Simulation summary

crystal; space group; case; theory; result
rocksalt InN; -; -; DFT (PBEsol); "density of states within about 0.4 eV of the Fermi energy 0.146 states/eV per atom; Hill-averaged shear modulus G_H 104.7 GPa; E_VRH 262.8 GPa; single-crystal elastic constant C11 287.7 GPa; single-crystal elastic constant C12 124.7 GPa; single-crystal elastic constant C44 123.8 GPa"
Rb2AuH5; I4mm; +3.6% biaxial strain in the (001) plane, other dimensions held; r2SCAN meta-GGA; wavenumber of the lowest-lying optical phonon at the Brillouin zone centre (negative if imaginary) 57.34 cm-1
Ti2AgCuAl2; P-6m2; -; r2SCAN+SOC; cell volume per atom 15.5 Å^3/atom
LaMnSbO6; P312, no. 149; -1% biaxial strain parallel to (10-10); B3PW91; magnetization M 0.33 μ_B/atom